Calculated properties

According to AM05, a (010) slab of PtSiZr (Pnma, no. 62) (d_slab = 7.8 Å) (remark: doubtful: it includes the strain energy of another functional's geometry) has a surface energy γ of 2.63 J m⁻².

At the GGA-PBEsol level, a (110) slab of Al₃NbPt₂ (Pmc2₁, no. 26) (d_slab = 3.7 Å) (remark: doubtful: it includes the strain energy of another functional's geometry) shows a surface energy γ of 1.87 J m⁻².

According to GGA-PBE, a (110) slab of antifluorite sodium selenide (d_slab = 14.5 Å) has a surface energy γ of 0.34 J m⁻².

At the vdW-DF-C09 level, a (010) slab of HfSi₄V (Amm2, no. 38) (d_slab = 5.4 Å) (remark: doubtful: it includes the strain energy of another functional's geometry) shows a surface energy γ of 2.27 J m⁻².

At the r2SCAN+rVV10 level, a (001) slab of rock-salt magnesium sulfide (d_slab = 10.4 Å) (remark: doubtful: it includes the strain energy of another functional's geometry) shows a surface energy γ of 0.64 J m⁻².

At the RPBE level, the (11-20) surface of GaAlSb2 (P3m1) (11.0 Å film) (remark: doubtful: it includes the strain energy of another functional's geometry) shows a surface energy γ of 0.35 J m⁻².

According to GGA-PBE, the (11-20) surface of AlGaO3 (R3c) (4.9 Å film) (remark: doubtful: it includes the strain energy of another functional's geometry) has a surface energy γ of 1.68 J m⁻².

According to r2SCAN+D3(BJ), a (11-20) slab of ordered Hg₀.₈Zn₀.₂S (R3m, no. 160) (d_slab = 6.2 Å) (remark: doubtful: it includes the strain energy of another functional's geometry) has a surface energy γ of 0.41 J m⁻².

At the GGA-PBE level, a (0001) slab of LuF₃ (lutetium fluoride) (P-3c1, no. 165) (d_slab = 3.4 Å) shows a surface energy γ of 0.38 J m⁻².

According to r²SCAN, a (110) slab of zinc-blende cadmium sulfide (d_slab = 16.7 Å) (remark: doubtful: it includes the strain energy of another functional's geometry) has a surface energy γ of 0.46 J m⁻².

According to PET-OMAD-S (machine-learned potential), the (010) surface of alpha-PbF2 (Pnma) (5.8 Å film) has a surface energy γ of 0.36 J m⁻².

According to MACE-MPA-0 (machine-learned potential), a (001) slab of beta-antimony tetroxide (C2/c, no. 15) (d_slab = 9.1 Å) has a surface energy γ of 0.81 J m⁻².

At the MACE-MPA-0 (machine-learned potential) level, a (110) slab of GeMoSi (C2/m, no. 12) (d_slab = 6.0 Å) shows a surface energy γ of 1.88 J m⁻².

At the rVV10 level, a (010) slab of Na₂O₂Pt (Immm, no. 71) (d_slab = 4.6 Å) (remark: doubtful: it includes the strain energy of another functional's geometry) shows a surface energy γ of 0.80 J m⁻².

According to GGA-PBE, the (010) surface of GaAl2P2As (Imm2) (17.8 Å film) has a surface energy γ of 0.92 J m⁻².

According to r²SCAN, the (001) surface of CoS2 (Pa-3) (10.8 Å film) (remark: doubtful: it includes the strain energy of another functional's geometry) has a surface energy γ of 0.44 J m⁻².

According to GGA-PBE, a (11-20) slab of AlAsGaN (P3m1, no. 156) (d_slab = 5.3 Å) has a surface energy γ of 0.30 J m⁻².

According to GGA-PBEsol, the (111) surface of Co3Au (Pm-3m) (8.4 Å film) has a surface energy γ of 1.81 J m⁻².

At the GGA-PBEsol level, the (10-10) surface of ZrN (P63/mmc) (5.5 Å film) shows a surface energy γ of 2.30 J m⁻².

At the GGA-PBEsol level, the (11-20) surface of InGa2Sb3 (P3m1) (4.4 Å film) shows a surface energy γ of 0.41 J m⁻².

According to GGA-PBEsol, a (100) slab of MoSi₂Ti (Pmn2₁, no. 31) (d_slab = 3.9 Å) has a surface energy γ of 2.21 J m⁻².

At the GGA-PBE level, the (100) surface of YNi2Si2 (I4/mmm) (7.9 Å film) (remark: doubtful: it includes the strain energy of another functional's geometry) shows a surface energy γ of 1.81 J m⁻².

According to MEAM (force field), a (100) slab of Co₂FeNi₃ (C2/m, no. 12) (d_slab = 6.0 Å) has a surface energy γ of 1.77 J m⁻².

According to DFT-LDA, a (11-20) slab of IrMo (P-6m2, no. 187) (d_slab = 6.8 Å) has a surface energy γ of 3.58 J m⁻².